hydroxylated α-cristobalite SiO$_{2}$(101) (single silanols, 4.9 OH/nm²), band of the antisymmetric Ru-C stretch of C bonded to O and Ru (one mode per cell) at the reacting site after the step O-Ru(C5H5)(CO)2* + H2O → O-Ru(OH)(CO)2* + CpH (earlier: RuCpEt(CO)2 binds at O-H and loses Et as C2H6), 1.6 nm² surface cell by DFT (PBEsol) (remark: not checked against measurements; the product may have lower forms; less sure, as it couples to atoms that were held) → infrared intensity (per cell, field normal to the surface) 0.0 km/mol
amorphous HfO2 with 6.7 OH per nm², band of the rock of CH3 bonded to Si (mixed with the antisymmetric Si-C stretch of CH3 bonded to Si; bend of OH bonded to two Hf; the 2nd highest in wavenumber of 3 such; 2 modes per cell) at the reacting site after the step O-H* + SiMe3(NMe2) → O-SiMe3* + HNMe2, 1.2 nm² cell by DFT (PBEsol) (remark: not checked against measurements; one small patch, and a learned potential made the glass; the product may have lower forms) → infrared intensity (per cell, field normal to the surface) 6.9 km/mol
amorphous Si3N4 with 4.3 NH2 and 4.3 NH per nm², band of the antisymmetric C-H stretch of CH3 bonded to Si (6 modes per cell) at the reacting site after the step N-H* + SiMe3(NMe2) → N-SiMe3* + HNMe2, 1.2 nm² cell by DFT (PBEsol) (remark: not checked against measurements; one small patch, and a learned potential made the glass; the product may have lower forms) → infrared intensity (per cell, field normal to the surface) 22 km/mol